Simulation summary

NbSe2Br2 [C2/m], at a temperature of 300 K | r²SCAN+rVV10 | median speed (heat carriers along the worst direction): 1.2 km/s | median lifetime (heat carriers along the worst direction): 43 ps
Cu4SiP8 [I41/a], at a temperature of 300 K | r²SCAN | frequency below which heat is carried (50%): 40 cm-1 | frequency below which heat is carried (90%): 208 cm-1
KLi4NbO5 [P-1] | r²SCAN | formation energy: -2.42 eV/atom
Zn4Si2O7(OH)2·H2O [Imm2] | r²SCAN | powder d: 0.30 pm/V | largest d with pump and harmonic polarised alike: 0.69 pm/V | Miller ratio: 0.065 pm/V